{"compound": "Mo₂O₂₃P₄Si₄", "space_group": "P1̄", "system": "calculated at 300 K", "method": "r2SCAN+U", "τ_median of heat carriers along the axis of smallest κ [ps]": 1.2}